Computed values

crystal  space group  case  theory  remark  result
SiH2OCH(CH2N(CH3)2)(CH3)* → dmap* + SiH2* on Cu(111)  -  dmap: 1-dimethylamino-2-propoxide  optB88-vdW//rev-vdW-DF2  not checked against measurements  reaction energy relative to isolated adsorbed species, without coadsorbate interactions 0.76 eV
zinc–platinum neutral-atom pair in isolation  -  collision: head-on, energy: CM frame, electronic state: lowest found  scalar-relativistic r2SCAN  not checked against measurements; lacks spin-orbit coupling, which matters here  distance of closest approach at 1 eV 1.833 angstrom; distance of closest approach at 3 eV 1.742 angstrom; distance of closest approach at 10 eV 1.577 angstrom; distance of closest approach at 30 eV 1.373 angstrom; distance of closest approach at 100 eV 1.119 angstrom
electron-impact ion-pair formation from gas-phase SbO2(OH) yielding SbO2⁺ and OH⁻  -  -  r2SCAN-D4//ωB97X-D3(BJ)  not checked against measurements; a ground state's spin is unsure  thermochemical reaction threshold ΔE(0 K) 11.13 eV
amorphous In-Ga oxide (In:Ga = 3:1)  -  O atom (bonded to 2 In and 2 Ga; to 3 In and 1 Ga without the defect; 2.39 Å from the defect) at interstitial H (charge -1; as H on metal; nearest metals In at 1.7 Å, Ga at 2.3 Å, In at 3.0 Å, Ga at 3.2 Å and Ga at 3.2 Å)  LAK on r2SCAN geometries  such values missed their lab check; a learned potential made the glass; the structure isn't a minimum in HSE06; usually not the lowest form at this charge; includes a lasting rearrangement of the glass  electric quadrupole coupling constant C_Q of the O-17 nucleus -1.94 MHz
magnesium–mercury neutral-atom pair in isolation  -  collision: head-on, energy: CM frame, electronic state: lowest found  scalar-relativistic ωB97M-V  not checked against measurements  distance of closest approach at 1000 eV 0.561 angstrom; distance of closest approach at 3000 eV 0.3876 angstrom
Ir(111), with a quarter layer of O in fcc hollows (2×2)  -  Si atom (bonded to 2 H and 2 Cl) of intact adsorbed SiH2Cl2, coverage 0.98 per nm²  RPBE ΔSCF on r2SCAN+rVV10 geometries  not checked against measurements; at best metastable, as a reacted form is lower  Si 2p3/2 core-level shift relative to Si bonded to 2 H and 2 Cl in gas-phase SiH2Cl2 after adding the work function of the adsorbate-free surface -1.68 eV
unpassivated Mo(110) surface  -  reaction TiCl3* → TiCl2* + Cl* (further dissociation; following TiCl4 → TiCl3* + Cl*; the grafted Ti is bonded to three Mo of the surface), A = 1.12 nm² per surface cell  r2SCAN+rVV10  not checked against measurements  reaction energy -0.03 eV; ΔE to the best-site product found -0.25 eV
reconstructed clean β-Ga2O3(010) surface after replacement of 0.7 O atoms per nm² with 2 Br each  -  surface area of 1.37 nm² per cell  r2SCAN+rVV10  a rebuilt layer, which a real surface needn't reach  number of severed backbonds in the slab cell 5
wurtzite GaN  -  gallium on the nitrogen site, net spin moment: 2 μB for charge 0, 1 μB for charge -1  DD-r2SCAN  -  configuration-coordinate difference ΔQ between the q = 0 and q = -1 equilibrium geometries 1.76 amu^½ Å; maximum atomic displacement between charge states 0 and -1 0.11 angstrom
low-density amorphous InGaZnO4 (4.75 g/cm³)  -  O atom (bonded to 2 Ga and 1 Zn; 3.61 Å from the defect) at an O vacancy holding one H (charge +1; as H on metal; the missing O was bonded to 2 In and 1 Ga; nearest metals Ga at 1.9 Å, In at 2.4 Å, In at 2.9 Å, Zn at 3.3 Å and Zn at 4.0 Å)  r²SCAN  not checked against measurements; a learned potential made the glass; without the cell's charged background, about 0.2 eV higher per unit of positive charge; with the core hole its sign may differ  O 1s binding energy shift in the initial-state approximation, relative to the O mean in the pristine film 0.51 eV; ΔEB(O 1s, initial state) with respect to the same site in the defect-free cell -0.04 eV
AlMo3  Pm-3n, no. 223  molybdenum on the aluminum site  PBEsol + dilute-defect thermodynamics  not checked against measurements  effective formation energy at 300 °C in the stoichiometric crystal 1.35 eV; effective formation energy at 300 °C with 0.2 at.% excess Al 2.70 eV; effective formation energy at 300 °C with 0.2 at.% excess Mo 0.00 eV
clean (0001) facet of Co  -  Hf(NO3)4 adsorbed, A = 0.84 nm² per cell  r2SCAN+rVV10  a lower, reacted state exists  supercell dipole moment change due to adsorption, positive when the positive end points to the vacuum -0.17 e Å; work function change upon adsorption 0.38 eV; adsorption-energy ZPE correction -0.07 eV; ΔS_ads (harmonic, 250 °C, 1 bar) -224 J/(mol K)